Computed values

[HSE] Sr2Pt2In (C2/c), (100) surface, 5.0 Å film (remark: doubtful: it includes the strain energy of another functional's geometry): surface energy = 0.7 J/m2
[r²SCAN] CoNi2Cu5 (R3m), (11-20) surface plane, slab thickness = 6.2 Å: surface energy = 2.1 J/m2
[GGA-PBEsol] HfZr2Zn3 (P4/mmm), (1 0 1) surface plane, slab thickness = 12.4 Å: surface energy = 2.1 J/m2
[PET-OMAD-S (machine-learned potential)] BaRh2Si2 (P2_1/c), (0 1 0) surface plane, slab thickness = 13.3 Å: surface energy = 1.3 J/m2
[MACE-MPA-0 (machine-learned potential)] AuAg (P-3m1), (10-11) surface, 9.6 Å film: surface energy = 0.7 J/m2
[MACE-MPA-0 (machine-learned potential)] Co3Al2Si (P4/mmm), (1 1 0) surface plane, slab thickness = 3.9 Å: surface energy = 1.9 J/m2
[r²SCAN] Ni2Se3 (R-3c), (0001) surface plane, slab thickness = 10.4 Å (remark: doubtful: it includes the strain energy of another functional's geometry): surface energy = 0.2 J/m2
[r²SCAN] Pb4SnSe2Te3 (Cm), (0 1 0) surface plane, slab thickness = 4.4 Å: surface energy = 0.2 J/m2
[GGA-PBEsol] Ca2NiCuSn4 (Amm2), (010) surface, 10.9 Å film: surface energy = 0.8 J/m2
[r²SCAN] Fe2ZnAl (I-4m2), (1 0 0) surface plane, slab thickness = 5.4 Å: surface energy = 2.0 J/m2
[r²SCAN+SOC] Mg3Y3PtPd2 (P-62m), (10-10) surface, 6.3 Å film (remark: doubtful: it includes the strain energy of another functional's geometry): surface energy = 1.2 J/m2
[r²SCAN] Mg4HfAg5 (P4/mmm), (1 0 1) surface plane, slab thickness = 9.4 Å: surface energy = 1.2 J/m2